hafnium titanium rhodium arsenide (Hf3TiRh4As4) in #215 by GGA-PBEsol -> electron effective mass 0.34 m0